compound, symmetry, theory, splitting between the lowest and next conduction bands at the conduction band minimum [eV], smallest separation ΔE_min to the next band for near-edge hole states [eV], lowest hole effective mass in any crystal direction [m_e], effective hole mass m_h* along the direction of largest mass [m_e], energy separation between the VBM and the opposite-spin valence band edge [eV], separation ΔE between the top valence band and the next lower band at the hole band edge [eV]
Zn2SiO4 (zinc silicate), R-3, r2SCAN+rVV10, 2.99, 0.00, 4.83, 5.35, 0.00, 0.10
MgTi2O2(AsO4)2, P21/c, r2SCAN+rVV10, 0.20, 0.00, 2.00, 15.84, 0.00, 0.01